| Compound | Space group | Method | Result |
|---|---|---|---|
| La2Rh4GeP3 | P-4m2 | r2SCAN | avg. Bader charge (La) 1.58 e; avg. Bader charge (Rh) -0.47 e; avg. Bader charge (Ge) 0.17 e; avg. Bader charge (P) -0.49 e |
| In7SnBi5 | Cm | r²SCAN+rVV10 | avg. Bader charge (In) 0.10 e; avg. Bader charge (Sn) 0.05 e; avg. Bader charge (Bi) -0.15 e |
| C16H12F2N2O2 | P-1 | r²SCAN+rVV10 | avg. Bader charge (C) 0.30 e; avg. Bader charge (H) 0.14 e; avg. Bader charge (O) -1.20 e; avg. Bader charge (N) -1.33 e; avg. Bader charge (F) -0.69 e |
| rhombohedral Hf4C3N | R-3m | r2SCAN | avg. Bader charge (Hf) 2.08 e; avg. Bader charge (C) -2.14 e; avg. Bader charge (N) -1.91 e |
| tetragonal Zr2AgGa2 | P4/mbm | r2SCAN | avg. Bader charge (Zr) 1.38 e; avg. Bader charge (Ag) -0.90 e; avg. Bader charge (Ga) -0.93 e |
| monoclinic BaW2O4(PO4)2 | P2_1/c | r2SCAN | avg. Bader charge (Ba) 1.74 e; avg. Bader charge (W) 3.09 e; avg. Bader charge (P) 3.89 e; avg. Bader charge (O) -1.31 e |
| V5Cr5P6 | Amm2 | r2SCAN | avg. Bader charge (V) 1.00 e; avg. Bader charge (Cr) 0.71 e; avg. Bader charge (P) -1.43 e |
| rhombohedral Ag6MnBr12 | R-3 | r²SCAN+U+rVV10 | avg. Bader charge (Ag) 0.62 e; avg. Bader charge (Mn) 1.38 e; avg. Bader charge (Br) -0.43 e |
| zinc-blende AlN | - | r2SCAN | avg. Bader charge (Al) 2.48 e; avg. Bader charge (N) -2.48 e |
| Li4CrSbPo2O12 | P1 | r2SCAN | avg. Bader charge (Li) 0.90 e; avg. Bader charge (Cr) 2.24 e; avg. Bader charge (Sb) 3.05 e; avg. Bader charge (Po) 2.54 e; avg. Bader charge (O) -1.17 e |
| tetragonal Pd9AgAl2 | P4/mmm | r2SCAN | avg. Bader charge (Pd) -0.42 e; avg. Bader charge (Ag) 0.16 e; avg. Bader charge (Al) 1.79 e |
| rhombohedral Rb3VTe3Se | R3m | r²SCAN+rVV10 | avg. Bader charge (Rb) 0.79 e; avg. Bader charge (V) 1.28 e; avg. Bader charge (Te) -0.92 e; avg. Bader charge (Se) -0.90 e |
| trigonal Co2Ga2Sn | P-3m1 | r2SCAN | avg. Bader charge (Co) -0.42 e; avg. Bader charge (Ga) 0.24 e; avg. Bader charge (Sn) 0.35 e |
| cubic Co2Pt2O7 | Fd-3m | r²SCAN+U | avg. Bader charge (Co) 1.50 e; avg. Bader charge (Pt) 1.75 e; avg. Bader charge (O) -0.93 e |
| trigonal LiAgHfCl6 | P-31c | r2SCAN | avg. Bader charge (Li) 0.91 e; avg. Bader charge (Ag) 0.69 e; avg. Bader charge (Hf) 2.50 e; avg. Bader charge (Cl) -0.68 e |
| monoclinic Sr2AcPaSb4 | P2/m | r²SCAN+rVV10 | avg. Bader charge (Sr) 1.42 e; avg. Bader charge (Ac) 1.74 e; avg. Bader charge (Pa) 1.73 e; avg. Bader charge (Sb) -1.58 e |